DFT (r2SCAN) gives Pt12Al3Ga (P-42m) a near-Fermi-level density of states (DOS, window half-width ≈ 0.4 eV) of 0.486 states/eV per atom and a ΔH_mix relative to Pt₃Al (I4/mcm) and Pt₃Ga (I4/mcm) of -0.141 meV/atom.
r2SCAN+D3(BJ)-ATM gives a (010)-oriented surface of Li₂BrI (Cm, monoclinic) (thickness t = 6.5 Å) an E_vac − E_CBM of 1.57 eV.